Calculated properties

- ordered Ga₀.₅In₀.₅N [P4/mmm]: LDA (remark: doubtful) near-Fermi-level density of states (DOS, window half-width ≈ 0.2 eV) 0.142 states/eV per atom
- Ba3Ru2O7 [I4/mmm]: PBE E_form -1.92 eV per atom